According to LDA, Heusler MnNi2Ge (space group Fm-3m) has a computed band gap of 0.00 eV.

According to HSE06@PBE, the cesium rubidium aluminum chloride CsRbAl₂Cl₆ (space group F-43m) has a computed band gap of 2.86 eV.

At the PBE0@PBE level, In₉Ga₃Se₆TeS₅ (space group P31m) ((0001) in-plane biaxial strain of -3%, no out-of-plane cell relaxation) shows a computed band gap of 2.47 eV.

At the LDA level, the lithium gallium chloride LiGaCl₄ (space group C2/m) shows a computed band gap of 2.92 eV.

According to GW (G0W0 from PBE), WSeTe (space group P-6m2) (remark: doubtful) has a computed band gap of 0.88 eV.

According to HSE06@PBE, AlB2P3 (space group Cmcm) (at 2 GPa) has a computed band gap of 0.48 eV.

At the GLLB-SC level, cubic SrZrO₃ (space group Pm-3m) (P = 3 GPa) shows a computed band gap of 6.42 eV.

According to SCAN, VNb2CN2 (space group Immm) (remark: doubtful) has a computed band gap of 0.00 eV.